Simulation summary

| Formula | Space group | Case | Method | Remark | Result |
|---|---|---|---|---|---|
| amorphous In-Ga-Zn-O (In:Ga:Zn = 1:4:1) | - | H atom (neighbours Ga at 1.60 Å (which has 3 O), Ga at 1.98 Å (3 O); nearest O at 2.47 and 2.55 Å; H at 2.03 Å) at an O vacancy holding two H (charge 0; as two H on metals; the missing O was bonded to 3 Ga; nearest metals Ga at 1.8 Å, Ga at 2.0 Å, Ga at 2.4 Å, Ga at 2.8 Å and Zn at 3.2 Å) | HSE06 on r2SCAN geometries | such values missed their lab check, which had only other elements; a learned potential made the glass | quadrupole coupling C_Q of ²H 0.072 MHz; field-gradient asymmetry η 0.34 |
| gaseous WCl5 | - | name: tungsten pentachloride | binary-encounter-Bethe (BEB) theory on Hartree-Fock orbitals with an ωB97M-V threshold | not checked against measurements; Hartree-Fock's electronic state may differ from DFT's | peak total electron-impact ionization cross section 18.4 Å²; electron energy at the peak of the ionization cross section 74 eV |
| CaRh6As4 | P-6m2 | r2SCAN structure | LAK + Boltzmann transport with a constant mean free path | not checked against measurements | transverse orbital magnetoresistance Δρ/ρ (averaged over three axes, with field times mean free path at 100 T nm) 1.4 %; transverse orbital magnetoresistance Δρ/ρ (averaged over three axes, with field times mean free path at 1000 T nm) 44 %; longitudinal orbital magnetoresistance Δρ/ρ (averaged over three axes, with field times mean free path at 100 T nm) 0.84 %; longitudinal orbital magnetoresistance Δρ/ρ (averaged over three axes, with field times mean free path at 1000 T nm) 17 % |
| W(110) (clean surface) | - | reaction MoCl5 → MoCl4* + Cl* at a full inhibitor layer of 1,2,4-triazole (bound by triazole → C2H3N3*; 2.7 per nm²), lateral cell area 1.48 nm², under 10 Pa of gas | transition-state theory on r2SCAN+rVV10 | not checked against measurements; an unconfirmed saddle; the inhibitors move aside, over an unknown barrier; with estimated vibrations | log10 of the net rate per site in s⁻¹, ignoring competing reactions (250 °C) 4.1; log10 of the net rate per site in s⁻¹, ignoring competing reactions (400 °C) 4.1; log10 of the net rate per site in s⁻¹, ignoring competing reactions (550 °C) 4.0 |